Crystal, Space group, System, Method, Remark, Result
HfZrO₄, P2₁, "Ge_{Zr} defect, an ordered alloy", r2SCAN with HSE06 band edges, such peaks were too low in GaN, emission peak if radiative (hole capture at charge -2) 2.29 eV
A-type La₂O₃, -, Ptᵢ defect, r2SCAN with HSE06 band edges, a lower state may be missing; an unsure finite-size correction; such peaks were too low in GaN, emission peak if radiative (electron capture at charge +4) 1.89 eV
HfSiO4, I41/amd, Cl on O's site, r2SCAN with HSE06 band edges, such peaks were too low in GaN; this method missed its lab check on levels, emission peak if radiative (hole capture at charge -1) 3.12 eV
monoclinic As₂Se₃, -, "H_{Se} defect, on the 4e site with 2 As neighbours at a mean 2.41 Å", r2SCAN+rVV10 with HSE06 band edges, a charge may not be stable; such peaks were too low in GaN; this method missed its lab check on levels, emission peak if radiative (hole capture at charge -1) 0.57 eV
α-Si₃N₄, P31c, "K_{Si} defect, on the 6c site with 4 N neighbours at a mean 1.74 Å", r2SCAN with HSE06 band edges, such peaks were too low in GaN, emission peak if radiative (hole capture at charge -2) 1.17 eV
ferroelectric orthorhombic ZrO₂, -, K_{Zr} defect, r2SCAN with HSE06 band edges + a polaron self-interaction correction, a charge may not be stable; such peaks were too low in GaN, emission peak if radiative (electron capture at charge -2) 2.55 eV
Pb₂ZrTiO₆, R3m, Znᵢ defect, r2SCAN with HSE06 band edges + a polaron self-interaction correction, a lower state may be missing; a charge may not be stable; such peaks were too low in GaN, emission peak if radiative (hole capture at charge +1) 2.55 eV
α-Ge, -, Asᵢ defect, r2SCAN with HSE06 band edges, an unsure finite-size correction; a lower state may be missing; a charge may not be stable; such peaks were too low in GaN; this method missed its lab check on levels, emission peak if radiative (hole capture at charge -1) 0.26 eV
zinc-blende SiC, -, W_{C} defect, r2SCAN with HSE06 band edges + a polaron self-interaction correction, such peaks were too low in GaN, emission peak if radiative (hole capture at charge +1) 0.89 eV
cubic SrTiO₃, Pm-3m, Cuᵢ defect, r2SCAN with HSE06 band edges, a lower state may be missing; such peaks were too low in GaN, emission peak if radiative (electron capture at charge +3) 1.12 eV
ferroelectric LiNbO₃, -, Ce_{Li} defect, r2SCAN with HSE06 band edges, such peaks were too low in GaN; not checked against measurements, emission peak if radiative (hole capture at charge +2) 2.37 eV
α-Al2O3, R-3c, interstitial Mo, r2SCAN with HSE06 band edges, a lower state may be missing; an unsure finite-size correction; the guest may have taken a host atom's site; such peaks were too low in GaN, emission peak if radiative (hole capture at charge +2) 1.60 eV
2H-MoS₂, P6₃/mmc, K_{Mo} defect, r2SCAN+rVV10 with HSE06 band edges, not converged with the cell's size; a lower state may be missing; such peaks were too low in GaN, emission peak if radiative (electron capture at charge -1) 0.61 eV
tetragonal perovskite BaTiO₃, -, Moᵢ defect, r2SCAN with HSE06 band edges, the perfect host is probably unstable at 0 K; a lower state may be missing; an unsure finite-size correction; such peaks were too low in GaN, emission peak if radiative (electron capture at charge +6) 0.77 eV
B-Nb₂O₅, C2/c, As_{Nb} defect, r2SCAN with HSE06 band edges, such peaks were too low in GaN, emission peak if radiative (hole capture at charge -2) 1.94 eV
YAG (Y3Al5O12), Ia-3d, interstitial Ru, r2SCAN with HSE06 band edges, a lower state may be missing; an unsure finite-size correction; such peaks were too low in GaN, emission peak if radiative (electron capture at charge +3) 2.75 eV
wurtzite CdS, P63mc, Ti on Cd's site, r2SCAN+rVV10 with HSE06 band edges, such peaks were too low in GaN; this method missed its lab check on levels, emission peak if radiative (hole capture at charge +1) 0.73 eV
YAl3N4, Cm, "interstitial F, an ordered alloy", r2SCAN with HSE06 band edges, a lower state may be missing; such peaks were too low in GaN, emission peak if radiative (electron capture at charge 0) 1.45 eV
cubic InP, F-43m, Wᵢ defect, r2SCAN+rVV10 with HSE06 band edges, a lower state may be missing; such peaks were too low in GaN, emission peak if radiative (hole capture at charge +1) 0.40 eV
h-BN, P6₃/mmc, Li_{B} defect, r2SCAN+rVV10 with HSE06 band edges, such peaks were too low in GaN, emission peak if radiative (electron capture at charge 0) 2.40 eV
Zn₂SnO₄, P4₁22, Sr_{Sn} defect, r2SCAN with HSE06 band edges + a polaron self-interaction correction, such peaks were too low in GaN, emission peak if radiative (electron capture at charge -1) 0.90 eV
zinc-blende GaP, -, Hf_{Ga} defect, r2SCAN with HSE06 band edges + a polaron self-interaction correction, a charge may not be stable; such peaks were too low in GaN; this method missed its lab check on levels, emission peak if radiative (hole capture at charge 0) 1.38 eV
wurtzite BeO, P6₃mc, H_{O} defect, r2SCAN with HSE06 band edges, the carriers may be the host's own; such peaks were too low in GaN; this method missed its lab check on levels, emission peak if radiative (hole capture at charge -1) 4.25 eV
β-Ga₂O₃, -, Clᵢ defect, r2SCAN with HSE06 band edges, a lower state may be missing; such peaks were too low in GaN, emission peak if radiative (hole capture at charge -1) 1.18 eV